## ordered CuBS0.5Se1.5 in C2, C2 configuration, 42% heteroatomic pairs
DFT-HSE06 results
relative energy taking the C2 atomic ordering with 50% unlike-species pairs as zero: 6.232 meV per atom